At the GFN1-xTB (tight binding) level, In5N4Sb (I-4) shows a volume of 18.9 Å3/atom.
At the r2SCAN level, Sr2MgBN3 (No. 123) (remark: without LO-TO splitting) shows a maximum zone-center phonon frequency (no LO-TO splitting) of 1764 cm⁻¹.
According to HSE06, Sc2SnO5 (No. 36) has a calculated band gap Eg of 3.43 eV.
According to r2SCAN, Al5P4Sb (No. 160) (under biaxial strain of -0.5% in the (0001) plane) has a strain perpendicular to the (0001) plane of 0.251 %.